## silver thiogallate in R$\bar{3}$m
DFT (r2SCAN) results
total energy with respect to the P3m1 structure: 3.83 meV atom⁻¹